First-principles data

Within DFT-PBEsol, the hafnium tantalum niobium carbide HfTaNbC3 (P-3m1) is found to have a bulk modulus K of 304 GPa.